Simulation summary

Calculations on GaAl3As2Sb2 (P-4m2) with HSE06 yield a calculated maximum gap around the Fermi energy of 1.536 eV and a calculated E_LUMO − E_HOMO of 1.536 eV.
Calculations on a neutral Ti-site vacancy in TiNbWN₃ (P6̄, no. 174) (supercell size: 36 atoms) with PBEsol (remark: doubtful: the average over energy may be far from the value at the Fermi level itself, and can even change the other way) yield a mean density of states in a window of roughly ±0.4 eV centred on EF of 0.181 states/eV per atom.